Calculated properties

A C dopant on a N site (C_{N}) (site 1 of 4) in Hf5ZrN6 in P2/m, No. 10 (8.33% C doping) was studied in DFT (PBEsol), where its density of states within about 0.4 eV of the Fermi energy equals 0.283 states/eV per atom.

Within HSE06@PBE, a free-standing 2D crystal of Si4H (Cl substituted for the outermost H atoms) is found to have a theoretical minimum direct band gap of 2.261 eV.

Within r2SCAN+D4, a neutral O vacancy (next to 1 Al, 2 Ga and 1 In) in InGa2AlO6 in Cm (30-atom cell) is found to have a theoretical largest Eg near the Fermi energy of 2.293 eV and a theoretical energy of the lowest unoccupied state relative to the highest occupied state of 2.293 eV.

Within SevenNet-0 (machine-learned potential), Hf2ZrC3 in P-3m1 is found to have an enthalpy of formation of -1.0 eV per atom.

Within DFT (r2SCAN), a Tl dopant on a Cd site (Tl_{Cd}) (next to 3 S and 1 Te) in Cd2MgZnS3Te in Pm, No. 6 (substitution level 1/8) is found to have a substitution energy E_sub of 1.6 eV.

The (010) surface of YIn2Cu3O6 in C2/m (10.1 Å film) was studied in DFT (PBEsol), where its average nearest-neighbor distance equals 1.896 angstrom, its height difference between the highest and lowest nuclei in the film equals 8.488 angstrom and its minimum interatomic distance equals 1.799 angstrom.

Within rev-vdW-DF2, WMoCuAl5 in Cmmm (under +1.5% of biaxial strain in the (110) plane (on the ordered crystal's own axes)) is found to have a density of states within about 0.4 eV of the Fermi energy of 0.191 states/eV per atom.

3R-molybdenum(IV) sulfide in R3m, No. 160 was studied in hybrid DFT (HSE06), where its theoretical minimum direct band gap equals 2.392 eV.

Within DFT (PBE), the (0001) surface of alpha-quartz SiO2 in P3221 (9.1 Å film) is found to have an electron affinity (EA) of 4.7 eV. Experiment gives SiO2 (phase not stated) an electron affinity of 0.9 eV.

WVS4 in P-6m2 was studied in PBE+D3(BJ), where its density of states within about 0.4 eV of the Fermi energy equals 0.294 states/eV per atom, its spin polarization around the Fermi energy equals -19.35 % and its largest on-site spin moment equals 0.694 μ_B.

PbVSe3 in P63/mmc, No. 194 was studied in DFT (PBE), where its enthalpy of formation equals -0.4 eV per atom.

A P dopant on an O site (P_{O}) (site 7 of 8) in ordered Mg0.125Zn0.875O in P3m1, No. 156 (substitution level 1/24) was studied in DFT (r2SCAN), where its substitution energy E_sub equals 5.0 eV.